Relaxed structures from a DFT study of these cases:
- an N vacancy with added 2 H near the interface of Si3N4 on the polar faces of GaN
- an N vacancy near the interface of Si3N4 on the polar faces of GaN

They can include metastable forms and reference structures, such as a clean host or a free molecule. Learned potentials proposed many of the starting structures, and made any amorphous part.

A periodic cell (Ga75H23N145Si50, charge +3), relaxed in HSE06:
293
Lattice="11.4786 0 0 -0.4415 11.4701 0 -0.2932 -0.2245 23.9293" pbc="T T T"
H 7.189 10.395 0.007
N 10.08 1.246 0.402
N 0.063 6.598 0.528
N 6.677 2.08 0.626
N 0.809 3.481 0.684
N 9.193 4.424 0.669
N 1.7 0.466 0.765
N 6.211 5.078 0.821
N 3.096 5.767 0.808
N 2.169 8.848 0.819
N 10.545 9.665 0.761
N 4.285 11.059 0.782
N 8.331 7.428 0.912
N 5.27 8.111 0.89
N 4.056 2.679 0.951
N 7.378 10.486 0.993
Ga 8.691 2.54 1.16
Ga 0.378 1.661 1.321
Ga 2.632 3.947 1.343
Ga 10.165 7.866 1.341
Ga 9.215 10.978 1.311
Ga 11.012 4.824 1.363
Ga 1.745 7.058 1.392
Ga 0.849 10.214 1.356
Ga 6.451 0.293 1.472
Ga 3.373 0.909 1.457
Ga 7.932 5.648 1.494
Ga 4.836 6.325 1.453
Ga 3.902 9.334 1.522
Ga 7.009 8.673 1.554
Ga 5.731 3.4 1.731
N 8.727 2.505 3.165
N 0.339 1.743 3.289
N 2.584 4.008 3.297
N 10.979 4.813 3.28
N 1.712 7.073 3.321
N 10.126 7.855 3.292
N 0.818 10.134 3.323
N 9.208 10.943 3.276
N 6.515 0.244 3.387
N 3.456 0.954 3.404
N 7.893 5.586 3.395
N 4.802 6.325 3.374
N 3.904 9.374 3.42
N 6.998 8.634 3.45
N 5.686 3.313 3.56
Ga 1.665 0.453 3.992
Ga 10.071 1.247 3.953
Ga 7.025 1.995 4.049
Ga 0.814 3.506 3.963
Ga 9.214 4.268 3.953
Ga 3.021 5.788 4.001
Ga -0.054 6.588 3.997
Ga 8.37 7.375 4.03
Ga 2.113 8.87 4.022
Ga 10.536 9.661 3.968
Ga 7.447 10.447 4.011
Ga 3.871 2.736 4.052
Ga 6.135 5.113 4.111
Ga 5.227 8.109 4.074
Ga 4.323 11.173 4.075
N 1.676 0.463 5.948
N 10.078 1.24 5.912
N 0.813 3.516 5.911
N 9.211 4.273 5.898
N 3.019 5.804 5.937
N -0.07 6.584 5.931
N 10.523 9.659 5.917
N 7.441 10.428 5.948
N 7.007 1.991 5.97
N 3.888 2.753 5.98
N 6.117 5.066 6.01
N 8.344 7.362 5.955
N 5.221 8.105 5.99
N 2.119 8.877 5.955
N 4.336 11.17 6
Ga 6.55 0.208 6.629
Ga 3.432 0.972 6.632
Ga 0.368 1.74 6.608
Ga 8.768 2.503 6.604
Ga 5.662 3.259 6.609
Ga 2.564 4.027 6.615
Ga 10.978 4.789 6.574
Ga 7.902 5.569 6.58
Ga 4.771 6.321 6.631
Ga 1.701 7.088 6.592
Ga 10.106 7.889 6.599
Ga 7.001 8.636 6.588
Ga 3.882 9.379 6.618
Ga 0.798 10.158 6.622
Ga 9.208 10.924 6.601
N 8.753 2.504 8.541
N 5.656 3.244 8.549
N 10.983 4.795 8.521
N 7.881 5.573 8.505
N 1.706 7.092 8.524
N 10.104 7.91 8.541
N 6.99 8.635 8.521
N 3.88 9.364 8.549
N 6.536 0.198 8.572
N 3.435 0.973 8.575
N 0.376 1.735 8.575
N 2.564 4.025 8.557
N 4.775 6.3 8.56
N 0.807 10.154 8.583
N 9.205 10.918 8.557
Ga 9.202 4.307 9.135
Ga -0.064 6.604 9.137
Ga 8.331 7.363 9.127
Ga 5.227 8.096 9.148
Ga 10.079 1.232 9.195
Ga 6.985 1.984 9.195
Ga 3.885 2.756 9.22
Ga 0.817 3.518 9.234
Ga 6.124 5.026 9.157
Ga 2.998 5.807 9.203
Ga 2.121 8.863 9.22
Ga 7.437 10.404 9.196
Ga 4.305 11.147 9.186
Ga 1.693 0.449 9.277
Ga 10.536 9.685 9.279
N 8.336 7.381 11.041
N 10.053 1.247 11.133
N 9.188 4.342 11.054
N 6.132 4.988 11.105
N 2.991 5.807 11.143
N -0.072 6.636 11.056
N 5.238 8.057 11.081
N 4.264 11.096 11.119
N 6.981 1.962 11.162
N 3.881 2.761 11.173
N 0.81 3.532 11.226
N 2.131 8.833 11.176
N 7.417 10.4 11.162
N 1.704 0.432 11.256
N 10.54 9.743 11.31
Ga 6.46 0.158 11.723
Ga 8.764 2.567 11.7
Ga 10.945 4.871 11.652
Ga 7.863 5.625 11.715
Ga 4.787 6.259 11.682
Ga 10.083 7.899 11.736
Ga 6.993 8.592 11.708
Ga 3.915 9.284 11.744
Ga 0.341 1.716 11.843
Ga 5.655 3.22 11.756
Ga 1.66 7.054 11.816
Ga 3.474 0.965 11.863
Ga 2.582 4.055 11.9
Ga 9.118 11.004 11.855
Ga 0.913 10.108 11.99
H 0.209 1.531 13.391
H 3.733 1.117 13.452
N 6.078 -0.003 13.565
N 8.927 2.95 13.555
N 10.775 5.196 13.587
N 8.065 5.77 13.634
N 4.998 6.103 13.58
N 9.988 7.812 13.638
N 6.976 8.28 13.604
N 1.39 7.117 13.748
N 4.042 8.672 13.746
N 2.911 4.284 13.794
N 9.007 -0.003 13.935
N 5.548 3.133 13.885
H -0.043 4.529 14.003
N 1.552 9.808 13.96
H 6.515 3.402 14.099
Si 9.135 4.569 14.083
Si 8.393 7.405 14.148
H 4.252 9.611 14.114
Si 5.483 7.607 14.178
Si 4.517 4.66 14.303
Si -0.231 6.824 14.265
H 0.398 2.671 14.45
Si 2.367 8.332 14.478
H 9.299 10.963 14.477
Si 5.614 1.339 14.582
Si 6.948 11.171 14.619
Si 8.82 1.711 14.708
N 0.51 3.401 15.159
Si 2.12 3.91 15.246
Si 0.869 10.577 15.249
N 7.246 1.368 15.292
N 1.487 0.784 15.529
N 10.647 10.625 15.685
N 3.261 2.698 15.82
N 9.181 4.326 15.757
N 10.076 1.829 15.91
N 5.678 7.626 15.896
N 8.466 7.828 15.867
N 6.578 10.157 15.927
N 4.664 0.531 15.971
N 4.663 4.815 16.048
N -0.384 6.759 16.026
Si 10.579 3.453 16.187
N 2.787 8.027 16.182
Si -0.139 0.789 16.267
Si 2.972 1.135 16.306
H 9.02 5.121 16.357
Si 7.029 8.558 16.42
N 1.954 5.181 16.474
Si 4.473 3.296 16.787
Si 9.809 7.56 16.903
Si 4.364 7.93 16.88
N 1.284 10.028 16.897
Si 5.263 10.848 16.895
Si 3.461 5.384 17.2
Si 0.488 5.735 17.175
Si -0.367 10.189 17.296
H 6.595 2.523 17.491
N 4.239 9.575 17.52
N 11.065 4.19 17.634
Si 2.502 9.166 17.606
N 5.631 2.548 17.819
H 6.864 6.034 17.866
N 10.32 8.896 17.942
N -0.141 0.316 18.003
N 2.564 1.303 17.982
N 9.428 6.423 18.123
N 4.074 6.681 18.088
N 7.076 8.724 18.142
N 6.849 0.064 18.162
N 3.606 3.921 18.241
H 1.846 0.647 18.271
N 0.644 6.752 18.599
Si 7.964 5.978 18.844
Si 7.39 10.295 18.853
Si 2.647 2.639 19.023
N 9.639 2.209 19.112
Si 10.064 3.886 19.065
Si 6.037 1.043 19.294
H 8.64 2.204 19.299
Si 5.069 3.395 19.34
Si 10.333 0.666 19.387
N 8.391 4.442 19.444
Si 10.608 6.515 19.387
N 2.142 8.887 19.367
N 8.976 10.638 19.474
Si 10.154 9.293 19.632
Si 6.519 8.101 19.711
Si 4.3 6.288 19.793
Si 1.642 7.288 19.942
N 5.525 4.903 20.007
N 4.963 -0.08 20.053
N 3.927 2.414 20.144
N 6.531 2.459 20.116
N 1.344 3.013 20.083
N 10.979 4.977 20.081
N 2.608 5.858 20.273
N 7.537 6.879 20.278
N 9.966 7.781 20.345
N 4.91 7.89 20.275
N 6.628 9.734 20.304
Si 7.1 4.03 20.508
Si 1.163 4.671 20.609
N 0.025 9.939 20.56
Si 1.754 10.141 20.635
N 2.189 0.451 20.806
Si 4.771 9.666 20.832
Si 3.857 0.906 20.917
N 10.894 0.868 21.124
H -0.388 10.707 21.106
Si 0.975 1.657 21.215
Si 8.744 7.383 21.469
H 0.209 8.187 21.55
N 0.76 7.329 21.579
H 4.396 3.518 21.714
N 3.146 9.845 21.725
Si 7.264 10.035 21.903
N 8.286 0.262 22.1
N 7.391 4.325 22.196
N 0.827 4.748 22.327
N 8.253 8.745 22.329
H 7.462 0.791 22.381
Si 9.717 1.237 22.45
N 9.591 6.024 22.361
N 5.55 10.004 22.428
N 4.373 0.909 22.544
N 9.991 3.022 22.462
H 5.531 6.171 22.547
Si -0.124 6.186 22.634
N 4.753 3.634 22.655
Si 8.985 4.424 22.823
Si 0.264 3.213 22.872
Si 5.912 4.81 22.983
Si 4.094 10.722 22.971
Si 4.83 2.176 23.518
H 2.793 5.532 23.717
H 1.947 8.627 23.729
H 10.162 9.416 23.672
H 7.989 7.364 23.831
H 5.019 7.962 23.803

A periodic cell (Ga75H23N145Si50, charge +2, net moment 1 μB), relaxed in HSE06:
293
Lattice="11.4786 0 0 -0.4415 11.4701 0 -0.2932 -0.2245 23.9293" pbc="T T T"
H 7.279 10.319 0.013
N 10.156 1.22 0.412
N 0.06 6.599 0.531
N 0.793 3.489 0.694
N 9.201 4.411 0.681
N 1.74 0.462 0.768
N 7.02 1.982 0.786
N 6.181 5.018 0.753
N 3.068 5.78 0.821
N 2.196 8.859 0.815
N 10.571 9.641 0.766
N 4.327 11.097 0.783
N 3.947 2.739 0.886
N 8.331 7.379 0.916
N 5.282 8.089 0.884
N 7.432 10.413 1.003
Ga 0.407 1.649 1.322
Ga 8.77 2.492 1.252
Ga 10.158 7.849 1.346
Ga 9.248 10.966 1.315
Ga 2.556 3.994 1.43
Ga 10.994 4.827 1.371
Ga 4.837 6.294 1.439
Ga 1.734 7.088 1.404
Ga 0.869 10.213 1.357
Ga 6.559 0.288 1.457
Ga 3.41 0.896 1.469
Ga 5.788 3.2 1.473
Ga 7.914 5.592 1.484
Ga 3.94 9.353 1.501
Ga 7.027 8.633 1.563
N 0.377 1.734 3.298
N 8.818 2.504 3.259
N 2.583 4.017 3.345
N 10.999 4.816 3.292
N 1.722 7.08 3.33
N 10.135 7.845 3.298
N 0.84 10.133 3.326
N 9.239 10.935 3.287
N 6.553 0.206 3.397
N 3.492 0.956 3.398
N 5.69 3.277 3.392
N 7.899 5.56 3.385
N 4.811 6.31 3.355
N 3.927 9.369 3.407
N 7.017 8.612 3.458
Ga 1.698 0.453 3.993
Ga 10.113 1.234 3.988
Ga 7.044 1.995 3.986
Ga 3.923 2.742 4.023
Ga 0.817 3.498 3.988
Ga 9.238 4.263 3.979
Ga 6.131 5.043 4.042
Ga 3.034 5.798 4.011
Ga -0.041 6.586 4.006
Ga 8.377 7.347 4.029
Ga 2.139 8.875 4.021
Ga 10.556 9.651 3.971
Ga 7.474 10.431 4.014
Ga 5.244 8.092 4.063
Ga 4.366 11.165 4.065
N 10.108 1.224 5.943
N 7.022 1.989 5.937
N 0.827 3.508 5.931
N 9.232 4.275 5.921
N 3.034 5.801 5.942
N -0.05 6.578 5.941
N 10.546 9.647 5.922
N 1.701 0.457 5.95
N 3.913 2.749 5.961
N 6.127 5.042 5.962
N 8.359 7.347 5.956
N 5.237 8.092 5.983
N 2.14 8.872 5.956
N 7.466 10.414 5.955
N 4.356 11.161 5.995
Ga 6.574 0.208 6.611
Ga 3.459 0.968 6.623
Ga 0.392 1.73 6.625
Ga 8.781 2.493 6.592
Ga 5.686 3.247 6.598
Ga 2.587 4.018 6.61
Ga 10.995 4.785 6.591
Ga 7.904 5.555 6.571
Ga 4.796 6.303 6.616
Ga 1.72 7.086 6.598
Ga 10.12 7.879 6.601
Ga 7.016 8.626 6.585
Ga 3.905 9.371 6.616
Ga 0.82 10.152 6.624
Ga 9.23 10.91 6.612
N 8.767 2.496 8.536
N 5.673 3.237 8.54
N 11.001 4.789 8.535
N 7.888 5.564 8.5
N 4.793 6.287 8.55
N 1.723 7.086 8.531
N 10.118 7.902 8.544
N 7.001 8.626 8.52
N 3.898 9.355 8.547
N 6.555 0.193 8.562
N 3.454 0.968 8.571
N 0.396 1.728 8.59
N 2.584 4.018 8.556
N 0.824 10.148 8.586
N 9.222 10.908 8.566
Ga 9.214 4.299 9.133
Ga -0.049 6.599 9.143
Ga 8.342 7.354 9.125
Ga 5.239 8.081 9.149
Ga 10.093 1.226 9.198
Ga 7 1.978 9.194
Ga 3.905 2.75 9.222
Ga 0.839 3.513 9.245
Ga 6.136 5.016 9.164
Ga 3.017 5.798 9.208
Ga 2.139 8.858 9.224
Ga 7.45 10.396 9.194
Ga 4.325 11.14 9.18
Ga 1.715 0.442 9.283
Ga 10.552 9.678 9.286
N 8.344 7.376 11.037
N 10.065 1.241 11.136
N 9.201 4.336 11.054
N 6.143 4.98 11.111
N -0.061 6.632 11.059
N 5.245 8.04 11.083
N 4.28 11.088 11.114
N 6.993 1.958 11.159
N 3.898 2.755 11.174
N 0.83 3.527 11.236
N 3.004 5.798 11.15
N 2.144 8.831 11.178
N 7.428 10.391 11.161
N 1.721 0.427 11.261
N 10.554 9.74 11.315
Ga 6.476 0.153 11.723
Ga 8.774 2.561 11.702
Ga 10.961 4.865 11.656
Ga 7.874 5.62 11.715
Ga 4.798 6.242 11.712
Ga 10.09 7.895 11.735
Ga 6.996 8.582 11.709
Ga 3.929 9.276 11.75
Ga 0.355 1.71 11.847
Ga 5.669 3.215 11.78
Ga 1.673 7.05 11.818
Ga 3.494 0.96 11.86
Ga 2.604 4.048 11.927
Ga 9.126 10.999 11.862
Ga 0.927 10.104 12.004
H 0.216 1.513 13.392
H 3.769 1.121 13.453
N 6.09 -0.006 13.556
N 8.932 2.946 13.556
N 10.79 5.194 13.59
N 8.077 5.768 13.631
N 5.005 6.079 13.611
N 9.985 7.811 13.633
N 6.969 8.268 13.6
N 1.39 7.13 13.74
N 4.045 8.667 13.745
N 2.943 4.254 13.812
N 9.005 -0.002 13.945
N 5.563 3.12 13.882
H -0.022 4.531 14.01
N 1.556 9.819 13.962
H 6.533 3.366 14.11
Si 9.146 4.567 14.079
Si 8.389 7.406 14.147
H 4.259 9.601 14.122
Si 5.48 7.592 14.192
Si -0.228 6.831 14.26
Si 4.544 4.63 14.368
H 0.437 2.649 14.461
Si 2.368 8.341 14.479
H 9.303 10.972 14.488
Si 5.576 1.323 14.577
Si 6.943 11.174 14.628
Si 8.814 1.712 14.717
N 0.542 3.387 15.16
N 7.233 1.366 15.296
Si 2.162 3.893 15.275
Si 0.886 10.596 15.256
N 1.504 0.802 15.538
N 9.201 4.327 15.749
N 10.66 10.637 15.677
N 4.632 0.455 15.919
N 10.079 1.835 15.918
N 3.338 2.724 15.884
N 5.669 7.635 15.907
N 8.452 7.846 15.858
N 6.57 10.164 15.935
N -0.392 6.785 16.016
N 4.686 4.81 16.11
Si 10.605 3.457 16.169
N 2.78 8.051 16.176
Si -0.125 0.796 16.276
Si 2.998 1.161 16.316
H 9.047 5.122 16.352
N 1.938 5.241 16.407
Si 7.016 8.572 16.43
Si 9.799 7.582 16.884
Si 4.349 7.931 16.889
N 1.276 10.033 16.905
Si 5.245 10.851 16.91
Si 4.505 3.325 16.999
H 6.369 2.028 17.069
Si 0.489 5.751 17.15
Si 3.425 5.377 17.209
Si -0.376 10.191 17.293
N 4.231 9.568 17.546
N 11.066 4.21 17.616
Si 2.494 9.172 17.613
N 5.656 2.336 17.739
H 6.804 6.059 17.829
N 10.304 8.9 17.937
N -0.168 0.303 18.005
N 2.565 1.321 17.985
N 9.403 6.436 18.086
N 4.025 6.7 18.094
N 6.816 0.101 18.179
N 3.475 3.989 18.24
N 7.056 8.743 18.151
H 1.897 0.638 18.314
H 8.779 2.153 18.486
N 0.621 6.732 18.606
Si 7.927 6.012 18.778
Si 7.338 10.335 18.86
Si 2.631 2.71 18.971
Si 10.048 3.886 19.032
Si 5.893 1.249 19.143
N 9.608 2.206 19.073
N 8.352 4.442 19.321
Si 10.296 0.668 19.382
Si 10.567 6.514 19.364
N 2.085 8.884 19.372
N 8.937 10.643 19.472
Si 10.094 9.292 19.625
Si 6.478 8.118 19.713
Si 4.257 6.312 19.79
N 4.92 -0.033 19.971
N 1.28 3.028 20.037
Si 1.601 7.288 19.954
N 5.432 4.952 20.149
N 10.908 4.975 20.079
N 3.754 2.337 20.198
N 7.493 6.863 20.245
N 2.573 5.873 20.321
N 9.911 7.768 20.324
N 4.869 7.926 20.276
N 6.596 9.752 20.305
N 6.378 2.509 20.355
Si 7.126 4.068 20.412
Si 4.915 3.402 20.61
Si 1.099 4.668 20.589
N -0.057 9.909 20.591
Si 1.671 10.122 20.628
N 2.063 0.407 20.75
Si 4.753 9.75 20.79
Si 3.734 0.771 20.863
N 10.845 0.899 21.093
H -0.45 10.708 21.102
Si 0.93 1.675 21.168
Si 8.695 7.371 21.456
H 0.138 8.184 21.543
N 0.705 7.335 21.581
N 3.122 9.943 21.689
Si 7.233 10.063 21.9
N 8.282 0.256 22.16
N 7.372 4.331 22.155
H 3.805 4.517 22.217
N 0.794 4.749 22.316
N 8.185 8.727 22.313
N 4.535 3.809 22.376
N 9.553 6.016 22.366
N 5.516 10.095 22.403
H 7.483 0.769 22.545
N 4.241 0.986 22.503
Si 9.707 1.233 22.464
N 9.973 3.018 22.474
Si -0.162 6.186 22.637
H 5.524 6.203 22.563
Si 8.962 4.403 22.84
Si 0.251 3.205 22.874
Si 5.933 4.839 22.949
Si 4.085 10.82 22.97
Si 3.616 2.41 23.113
H 2.684 5.565 23.735
H 1.956 8.635 23.725
H 10.196 9.403 23.678
H 7.988 7.323 23.836
H 5.043 7.95 23.798

A periodic cell (Ga75H23N145Si50, charge +1), relaxed in HSE06:
293
Lattice="11.4786 0 0 -0.4415 11.4701 0 -0.2932 -0.2245 23.9293" pbc="T T T"
H 7.287 10.319 0.021
N 10.158 1.216 0.407
N 0.067 6.6 0.533
N 0.797 3.481 0.683
N 9.212 4.416 0.683
N 1.749 0.456 0.784
N 7.032 1.978 0.818
N 6.203 5.022 0.78
N 3.087 5.766 0.812
N 2.206 8.853 0.818
N 10.58 9.64 0.771
N 4.337 11.084 0.8
N 3.984 2.732 0.919
N 8.344 7.38 0.925
N 5.289 8.083 0.896
N 7.439 10.409 1.011
Ga 8.781 2.496 1.246
Ga 0.414 1.647 1.31
Ga 10.17 7.845 1.344
Ga 9.254 10.966 1.311
Ga 2.577 3.979 1.411
Ga 11.006 4.824 1.363
Ga 4.854 6.277 1.436
Ga 1.754 7.071 1.383
Ga 0.881 10.208 1.359
Ga 6.563 0.284 1.46
Ga 3.428 0.905 1.457
Ga 5.806 3.212 1.486
Ga 7.92 5.591 1.485
Ga 3.949 9.345 1.507
Ga 7.033 8.627 1.564
N 0.384 1.731 3.297
N 8.83 2.504 3.266
N 2.591 4.012 3.34
N 11.009 4.813 3.291
N 1.733 7.074 3.321
N 10.144 7.844 3.302
N 0.848 10.127 3.332
N 9.246 10.933 3.29
N 6.56 0.201 3.407
N 3.5 0.952 3.401
N 5.705 3.276 3.414
N 7.912 5.56 3.394
N 4.819 6.307 3.363
N 3.934 9.363 3.416
N 7.025 8.609 3.464
Ga 1.708 0.452 3.984
Ga 10.122 1.232 3.985
Ga 7.055 1.992 3.984
Ga 3.932 2.74 4.017
Ga 0.827 3.495 3.98
Ga 9.248 4.263 3.977
Ga 6.141 5.043 4.044
Ga 3.043 5.792 4.004
Ga -0.029 6.582 3.998
Ga 8.386 7.345 4.028
Ga 2.146 8.867 4.017
Ga 10.563 9.649 3.969
Ga 7.481 10.428 4.014
Ga 5.251 8.086 4.063
Ga 4.371 11.163 4.064
N 1.706 0.455 5.95
N 10.114 1.221 5.946
N 7.029 1.986 5.942
N 0.832 3.506 5.93
N 9.238 4.274 5.925
N 3.038 5.799 5.942
N -0.044 6.576 5.939
N 10.55 9.646 5.924
N 3.917 2.748 5.962
N 6.133 5.043 5.97
N 8.364 7.347 5.96
N 5.242 8.09 5.987
N 2.144 8.869 5.956
N 7.472 10.412 5.959
N 4.361 11.159 5.999
Ga 6.578 0.206 6.61
Ga 3.463 0.967 6.62
Ga 0.397 1.728 6.621
Ga 8.786 2.491 6.591
Ga 5.69 3.245 6.595
Ga 2.591 4.016 6.607
Ga 11.001 4.784 6.587
Ga 7.909 5.554 6.571
Ga 4.8 6.3 6.615
Ga 1.725 7.083 6.596
Ga 10.126 7.877 6.599
Ga 7.021 8.624 6.585
Ga 3.909 9.37 6.614
Ga 0.825 10.15 6.62
Ga 9.235 10.909 6.611
N 8.769 2.496 8.539
N 5.675 3.237 8.541
N 11.003 4.789 8.535
N 7.89 5.564 8.502
N 1.725 7.085 8.531
N 10.119 7.902 8.545
N 7.002 8.626 8.523
N 3.899 9.354 8.548
N 6.556 0.193 8.564
N 3.456 0.967 8.571
N 0.397 1.728 8.589
N 2.585 4.017 8.556
N 4.793 6.287 8.551
N 0.825 10.147 8.584
N 9.223 10.907 8.569
Ga 9.216 4.299 9.132
Ga -0.047 6.598 9.143
Ga 8.343 7.354 9.124
Ga 5.239 8.081 9.149
Ga 10.095 1.226 9.198
Ga 7 1.978 9.194
Ga 3.906 2.749 9.222
Ga 0.841 3.513 9.245
Ga 6.136 5.015 9.164
Ga 3.018 5.798 9.208
Ga 2.14 8.858 9.224
Ga 7.45 10.396 9.197
Ga 4.326 11.14 9.181
Ga 1.715 0.441 9.279
Ga 10.554 9.678 9.286
N 8.341 7.377 11.037
N 10.063 1.242 11.137
N 9.2 4.338 11.053
N 6.141 4.98 11.112
N -0.063 6.633 11.059
N 5.241 8.041 11.082
N 4.278 11.088 11.114
N 6.991 1.96 11.16
N 3.896 2.756 11.174
N 0.828 3.527 11.236
N 3.002 5.8 11.151
N 2.142 8.832 11.178
N 7.425 10.393 11.165
N 1.717 0.425 11.254
N 10.551 9.741 11.316
Ga 6.471 0.156 11.729
Ga 8.772 2.563 11.702
Ga 10.96 4.866 11.658
Ga 7.872 5.621 11.716
Ga 4.796 6.244 11.715
Ga 10.086 7.896 11.736
Ga 6.992 8.583 11.711
Ga 0.354 1.709 11.846
Ga 5.665 3.215 11.786
Ga 1.67 7.052 11.821
Ga 3.926 9.277 11.753
Ga 3.488 0.96 11.862
Ga 2.603 4.049 11.931
Ga 9.123 11 11.868
Ga 0.925 10.105 12.008
H 3.729 1.114 13.448
H 0.22 1.508 13.39
N 6.084 0.008 13.563
N 8.929 2.95 13.553
N 10.786 5.198 13.588
N 8.073 5.771 13.63
N 5.001 6.083 13.612
N 9.976 7.815 13.632
N 6.96 8.27 13.599
N 1.381 7.138 13.739
N 4.038 8.671 13.744
N 2.937 4.262 13.812
N 9.001 0 13.945
N 5.557 3.124 13.886
H -0.028 4.537 14.014
N 1.552 9.824 13.962
H 6.526 3.373 14.113
Si 9.143 4.571 14.079
H 4.252 9.603 14.127
Si 8.38 7.411 14.15
Si 5.471 7.597 14.197
Si -0.236 6.837 14.262
Si 4.535 4.636 14.375
H 0.438 2.652 14.462
Si 2.361 8.344 14.486
H 9.299 10.977 14.492
Si 5.58 1.332 14.597
Si 6.937 11.181 14.636
Si 8.815 1.718 14.718
N 0.537 3.396 15.155
N 7.237 1.374 15.3
Si 2.158 3.901 15.28
Si 0.885 10.604 15.259
N 1.504 0.808 15.546
N 9.195 4.327 15.746
N 10.657 10.645 15.669
N 4.628 0.464 15.922
N 10.082 1.839 15.907
N 3.333 2.733 15.882
N 5.659 7.644 15.908
N 8.44 7.853 15.858
N 6.562 10.174 15.942
N -0.406 6.79 16.011
N 4.674 4.821 16.112
Si 10.602 3.461 16.17
N 2.773 8.053 16.178
Si -0.127 0.801 16.278
Si 2.996 1.174 16.33
H 9.035 5.117 16.355
N 1.929 5.255 16.401
Si 7.004 8.579 16.437
Si 9.787 7.586 16.886
Si 4.341 7.931 16.901
N 1.266 10.032 16.902
Si 5.236 10.862 16.927
Si 4.495 3.337 17.009
H 6.36 2.036 17.096
Si 0.48 5.76 17.149
Si 3.411 5.386 17.218
Si -0.386 10.194 17.29
N 4.218 9.573 17.543
N 11.062 4.219 17.61
Si 2.485 9.177 17.62
N 5.635 2.345 17.748
H 6.796 6.068 17.831
N 10.285 8.909 17.929
N -0.177 0.307 17.999
N 2.567 1.332 17.997
N 9.393 6.439 18.083
N 4.019 6.702 18.105
N 6.779 0.112 18.196
N 3.455 3.997 18.234
N 7.032 8.75 18.153
H 1.902 0.649 18.331
H 8.702 2.182 18.581
N 0.603 6.754 18.591
Si 7.916 6.015 18.783
Si 7.306 10.344 18.867
N 9.602 2.217 19.049
Si 2.661 2.714 19.003
Si 10.038 3.898 19.027
Si 5.85 1.274 19.179
N 8.346 4.448 19.317
Si 10.27 0.673 19.366
Si 10.56 6.517 19.363
N 2.073 8.893 19.371
N 8.914 10.648 19.453
Si 10.076 9.297 19.62
Si 6.459 8.117 19.719
Si 4.253 6.279 19.815
Si 1.592 7.292 19.944
N 4.891 -0.052 19.993
N 1.303 3.029 20.058
N 10.916 4.978 20.068
N 3.813 2.325 20.193
N 5.423 4.93 20.16
N 7.488 6.873 20.242
N 2.546 5.873 20.296
N 9.899 7.773 20.318
N 4.853 7.916 20.281
N 6.579 9.749 20.311
N 6.406 2.497 20.364
Si 7.119 4.063 20.416
Si 1.113 4.674 20.601
N -0.072 9.918 20.579
Si 1.659 10.128 20.639
N 2.044 0.417 20.772
Si 4.928 3.397 20.76
Si 4.727 9.735 20.803
Si 3.722 0.774 20.895
N 10.81 0.896 21.071
H -0.468 10.72 21.084
Si 0.888 1.678 21.166
Si 8.688 7.374 21.457
H 0.123 8.184 21.536
N 0.696 7.34 21.573
N 3.097 9.916 21.706
Si 7.211 10.055 21.907
N 7.386 4.376 22.144
N 8.26 0.25 22.162
N 0.762 4.746 22.317
N 8.183 8.733 22.315
N 4.713 3.694 22.448
N 9.557 6.034 22.37
N 5.499 10.068 22.415
H 7.449 0.784 22.488
N 4.204 0.949 22.536
Si 9.682 1.235 22.451
N 9.938 3.017 22.471
H 2.417 2.749 22.65
Si -0.165 6.188 22.633
H 5.541 6.202 22.607
Si 8.948 4.419 22.833
Si 0.21 3.198 22.857
Si 5.901 4.807 22.949
Si 4.071 10.806 22.981
Si 3.776 2.461 23.137
H 2.764 5.516 23.721
H 1.974 8.639 23.727
H 10.207 9.402 23.682
H 7.995 7.313 23.845
H 5.049 7.936 23.81
